Computed values

HSE06 predicts that Cr on the Al site in AlCNb₂ MAX phase [P6₃/mmc] (substitution level 1/8) (remark: doubtful: it includes the strain energy of another functional's geometry) has a substitutional energy of 1.76 eV.
PET-MAD-S 1.6 (machine-learned potential) predicts that PdSSn [Pca2₁] has a lowest zone-centre optic mode frequency (negative when imaginary) of 83.05 cm-1.
PET-OMAD-S (machine-learned potential) gives YCu4 [I4/mmm] a ΔEf of -0.10 eV atom⁻¹.
r2SCAN predicts that Co₄NiPt₅ [P4/mmm] has a DOS near EF (about ±0.4 eV) of 0.887 states/eV per atom, a DOS spin polarization near EF of -63.50 % and a maximum spin magnetic moment on a single atom of 2.182 μ_B.
LDA predicts that Nb on the Ti site in RhTi₂ [I4/mmm] (with 5.56% niobium) has a DOS near EF (about ±0.4 eV) of 0.664 states/eV per atom.
HSE06+D3(BJ) gives Hf₂Se₆Zr [P3̄1m] a computed band gap Eg of 1.10 eV.
r²SCAN+D3(BJ) gives Au on the Pd site (site 2 of 3) in CaPd₄Sb₃Sr₂ [C222] (substitution level 1/12) a DOS near EF (about ±0.4 eV) of 0.406 states/eV per atom.
PBEsol gives neutral antisite Hf on the Ti sublattice (site 1 of 3) in C₂Hf₂N₃Ti₃ [Imm2] (50-atom supercell, referenced to the pure elements) a formation enthalpy of -0.17 eV.